crystal & symmetry & case & theory & vacuum work function [eV] \\
\hline
dichromium tritelluride & No. 163 & (0001) face, terminated by 3 Te, with Cr beneath & r2SCAN meta-GGA & 5.57 \\